| crystal | system | theory | remark | result |
|---|---|---|---|---|
| step SiF₃(Ge(SiH₃)₃) + H₂O → SiF₃(OH) + GeH(SiH₃)₃ in aqueous medium | 1 M in pure H2O, no dissociation, no explicit solvent waters | ωB97M-V/SMD//B3LYP-D4 | checked against only a few measurements | free-energy change ΔG from reactants to products at 25 °C -92.7 kJ/mol; ΔrE (electronic) -69.5 kJ/mol |
| reaction HF + Zr(OH)₃(OZrF₂(OH)) → ZrF₃(OH) + Zr(OH)₄ in aqueous solution | 1 M in pure H2O, no dissociation, no explicit solvent waters | r2SCAN-D4/SMD//B3LYP-D4 | checked against only a few measurements; the continuum hydrates HF too weakly | free-energy change ΔG from reactants to products at 25 °C -42.2 kJ/mol |
| reaction of H₂O with SiH₂(OH)(GeH₃) in water to give SiH(OH)₂(GeH₃) and H₂ | 1 M in pure H2O, no dissociation, no explicit solvent waters | r2SCAN-D4/SMD//B3LYP-D4 | checked against only a few measurements | free-energy change ΔG from reactants to products at 25 °C -85.0 kJ/mol |
| the aqueous reaction H2O + Si(OH)3(CH2SiF3) → Si(OH)3(CH3) + SiF3(OH) | undissociated molecules at 1 mol/L in pure water, no explicit solvent | ωB97M-V/C-PCM//B3LYP-D4 | checked against only a few measurements | free-energy change ΔG from reactants to products at 25 °C -90.2 kJ/mol |
| conversion of H₃PO₄ and Ge(OH)₂(OGeH₃)₂ to P(O)(OH)₂(OGe(OH)₂(OGeH₃)) and GeH₃(OH) in aqueous medium | 1 M in pure H2O, no dissociation, no explicit solvent waters | r2SCAN-D4/SMD//B3LYP-D4 | checked against only a few measurements | free-energy change ΔG from reactants to products at 25 °C -1.3 kJ/mol |
| conversion of H₃PO₄ and Si(OH)₂(CF₃)(OSiH₃) to Si(OH)₂(CF₃)(OP(O)(OH)₂) and SiH₃(OH) in aqueous medium | 1 M in pure H2O, no dissociation, no explicit solvent waters | LC-ωPBE-D3(BJ)/SMD//B3LYP-D4 | checked against only a few measurements | free-energy change ΔG from reactants to products at 25 °C 18.7 kJ/mol |
| the aqueous reaction HF + Sn(OH)(OSnOH) → SnF(OH) + Sn(OH)2 | undissociated molecules at 1 mol/L in pure water, no explicit solvent | LC-ωPBE-D3(BJ)/SMD//B3LYP-D4 | checked against only a few measurements; the continuum hydrates HF too weakly | free-energy change ΔG from reactants to products at 25 °C -56.0 kJ/mol |
| aqueous reaction HF + C6H10O3Si2 (SMILES O[Si](O)(O[SiH3])c1ccccc1) → SiH3(OH) + C6H7FO2Si (SMILES O[Si](O)(F)c1ccccc1) | 1 M in pure H2O, no dissociation, no explicit solvent waters | DLPNO-CCSD(T)/CBS//B3LYP-D4 plus ωB97M-V/SMD solvation | checked against only a few measurements; the continuum hydrates HF too weakly | free-energy change ΔG from reactants to products at 25 °C -27.3 kJ/mol |
| aqueous-phase reaction of Al(OH)₂(NHAlCl₂(H₂O))(H₂O) with HCl to give Al(OH)₂(NH₂)(H₂O) and AlCl₃(H₂O) | 1 M in pure H2O, no dissociation, no explicit solvent waters | ωB97M-V/SMD//B3LYP-D4 | checked against only a few measurements | free-energy change ΔG from reactants to products at 25 °C -53.7 kJ/mol; ΔrE (electronic) -46.2 kJ/mol |
| reaction of H₂O with SiF(OH)(GeH₃)₂ in water to give SiF(OH)₂(GeH₃) and GeH₄ | 1 M in pure H2O, no dissociation, no explicit solvent waters | LC-ωPBE-D3(BJ)/SMD//B3LYP-D4 | checked against only a few measurements | free-energy change ΔG from reactants to products at 25 °C -103.5 kJ/mol |
| the aqueous reaction HCl + ZrF3(NH2) → NH3 + ZrF3Cl | undissociated molecules at 1 mol/L in pure water, no explicit solvent | ωB97M-V/SMD//B3LYP-D4 | checked against only a few measurements | free-energy change ΔG from reactants to products at 25 °C -85.5 kJ/mol; ΔrE (electronic) -95.4 kJ/mol |
| reaction of CH₃C(O)OOH with GeF₂(OH)(GeH₃) in water to give CH₃COOH and GeF₂(OH)(OGeH₃) | 1 M in pure H2O, no dissociation, no explicit solvent waters | r2SCAN-D4/SMD//B3LYP-D4 | checked against only a few measurements | free-energy change ΔG from reactants to products at 25 °C -329.5 kJ/mol |
| the aqueous reaction Si(CH3)(NH2)2(NHSiH3) + H2O2 → Si(CH3)(NH2)2(OOH) + SiH3(NH2) | undissociated molecules at 1 mol/L in pure water, no explicit solvent | PBE0-D3(BJ)/SMD//B3LYP-D4 | checked against only a few measurements | free-energy change ΔG from reactants to products at 25 °C -23.7 kJ/mol |
| aqueous reaction step SiF₃(Ge(GeH₃)₃) + H₂O₂ → SiF₃(OGe(GeH₃)₃) + H₂O | 1 M in pure H2O, no dissociation, no explicit solvent waters | ωB97M-V/C-PCM//B3LYP-D4 | checked against only a few measurements | free-energy change ΔG from reactants to products at 25 °C -447.9 kJ/mol |
| aqueous reaction B(NH2)2(NHB(NH2)2) + H3PO4 → B(NH2)3 + P(O)(OH)2(OB(NH2)2) | 1 M in pure H2O, no dissociation, no explicit solvent waters | r2SCAN-D4/SMD//B3LYP-D4 | checked against only a few measurements | free-energy change ΔG from reactants to products at 25 °C -52.1 kJ/mol |
| the aqueous reaction H2O2 + Hf(OH)3(NHHf(OH)3) → Hf(OH)3(OOH) + Hf(OH)3(NH2) | undissociated molecules at 1 mol/L in pure water, no explicit solvent | DLPNO-CCSD(T)/CBS//B3LYP-D4 plus ωB97M-V/SMD solvation | checked against only a few measurements | free-energy change ΔG from reactants to products at 25 °C -66.3 kJ/mol |
| reaction of HCl with AlCl₂(AsH₂)(H₂O) in water to give AsH₃ and AlCl₃(H₂O) | 1 M in pure H2O, no dissociation, no explicit solvent waters | ωB97M-V/SMD//B3LYP-D4 | checked against only a few measurements | free-energy change ΔG from reactants to products at 25 °C -107.4 kJ/mol; ΔrE (electronic) -105.9 kJ/mol |
| the aqueous reaction H2O2 + W(O)2(OH)(NHW(O)2(OH)) → W(O)2(OH)(NH2) + W(O)2(OH)(OOH) | undissociated molecules at 1 mol/L in pure water, no explicit solvent | DLPNO-CCSD(T)/CBS//B3LYP-D4 plus ωB97M-V/SMD solvation | checked against only a few measurements | free-energy change ΔG from reactants to products at 25 °C -43.5 kJ/mol |
| the aqueous reaction HF + AlCl2(SbH2)(H2O) → AlFCl2(H2O) + SbH3 | undissociated molecules at 1 mol/L in pure water, no explicit solvent | r2SCAN-D4/SMD//B3LYP-D4 | checked against only a few measurements; the continuum hydrates HF too weakly | free-energy change ΔG from reactants to products at 25 °C -139.3 kJ/mol |
| aqueous-phase reaction of Ga(OH)₂(NHGaCl₂(H₂O))(H₂O) with H₂O₂ to give GaCl₂(OOH)(H₂O) and Ga(OH)₂(NH₂)(H₂O) | 1 M in pure H2O, no dissociation, no explicit solvent waters | ωB97M-V/C-PCM//B3LYP-D4 | checked against only a few measurements | free-energy change ΔG from reactants to products at 25 °C 17.4 kJ/mol |
| reaction of H₂O₂ with Sn(OH)₃(OSnF₃) in water to give SnF₃(OOH) and Sn(OH)₄ | 1 M in pure H2O, no dissociation, no explicit solvent waters | LC-ωPBE-D3(BJ)/SMD//B3LYP-D4 | checked against only a few measurements | free-energy change ΔG from reactants to products at 25 °C 28.9 kJ/mol |
| reaction of NH₂OH with GeH₂(OH)(GeH₃) in water to give GeH₂(OH)(ONH₂) and GeH₄ | 1 M in pure H2O, no dissociation, no explicit solvent waters | DLPNO-CCSD(T)/CBS//B3LYP-D4 plus ωB97M-V/SMD solvation | checked against only a few measurements | free-energy change ΔG from reactants to products at 25 °C -7.2 kJ/mol |
| the aqueous reaction H2O + C6H16OSi4 (SMILES O[Si]12C[SiH]3C[SiH](C[SiH](C3)C1)C2) → C6H18O2Si4 (SMILES C[SiH]1C[SiH]2C[SiH](C1)C[Si](O)(O)C2) | undissociated molecules at 1 mol/L in pure water, no explicit solvent | DLPNO-CCSD(T)/CBS//B3LYP-D4 plus ωB97M-V/SMD solvation | checked against only a few measurements | free-energy change ΔG from reactants to products at 25 °C -58.7 kJ/mol |
| the aqueous reaction S(O)2(OH)(OOH) + SiH(OH)(GeH3)2 → H2SO4 + SiH(OH)(GeH3)(OGeH3) | undissociated molecules at 1 mol/L in pure water, no explicit solvent | ωB97M-V/C-PCM//B3LYP-D4 | checked against only a few measurements | free-energy change ΔG from reactants to products at 25 °C -473.4 kJ/mol |